Computed values

Compound  Symmetry  System  Method  Substitution energy [eV]
Y₆SiS₅  C2/m  In_Y (site 1 of 2), 1 in 18  r2SCAN meta-GGA  3.37